crystal, space group, functional, polarization anisotropy of the absorption onset [eV], IPA optical dielectric constant, absorption coefficient at 589 nm [per μm], maximum theoretical power conversion efficiency (PCE) of a solar absorber layer 50 nm thick [%]
Zn3CoFe8O16, P-4m2, r2SCAN+U with independent particles and r2SCAN+U's gap, 0.39, 5.20, 0.57, 3.9